| compound | symmetry | functional | mean electron effective mass [electron masses] |
|---|---|---|---|
| As1 Cl5 Mg4 | P6̄2m, No. 189 | DFT-r2SCAN | 0.32 |